Calculated properties

layered hexagonal (held flat) Zn0.67Mg0.33O with Ti on 2.08% of the cation sites and compensating vacancies on 2.08% of the cation sites (stress-free, one quasi-random Zn30Mg16TiO48 cell) was studied in r2SCAN meta-GGA (remark: not checked against measurements), where its lattice parameter a equals 3.449 Å and its c-axis length equals 4.344 Å. perovskite-type SrTiO3 in which hafnium replaces 1 of the titanium atoms in 4 formula units ((001)-oriented film under +2% biaxial strain, space group P1, pseudocubic setting with a ≤ b) was studied in r2SCAN+rVV10 (remark: not checked against measurements; for one orientation of the dopants), where its lattice parameter a equals 4.025 Å, its b-axis length equals 4.025 Å, its cell length c equals 3.893 Å, its V/f.u. equals 63.06 Å³, its average bond angle at the anions bridging octahedra equals 166.0 degrees and its max(abs(α − 90°), abs(β − 90°), abs(γ − 90°)) equals 0.1 degrees.